DFT results

## Ga-site vacancy near the interface of Al2O3 on GaAs(001) terminated by Ga, depth 6.1 Å into GaAs from interface 1 (top cation-terminated GaAs(001)/Al2O3 interface), bonded to 4 As
TASK results
remark: one site in one model; a metastable level in HSE06; not converged with the cell's size; a broken-symmetry spin state; the same calculation in HSE06 missed its lab check
energy of the -1/-2 transition level relative to the valence-band edge of GaAs: 0.29 eV

## arsenic vacancy near the HfO2/GaAs(110) interface, at 5.0 Å into GaAs off interface 1, the GaAs (110) upper face bordering HfO2, with bonds to 4 Ga
TASK results
remark: one site in one model; a metastable level in HSE06; the defect moves or rebonds away from this site; the same calculation in HSE06 missed its lab check
energy of the -1/-2 transition level relative to the valence-band edge of GaAs: 0.99 eV
energy of the -2/-3 transition level relative to the valence-band edge of GaAs: 0.57 eV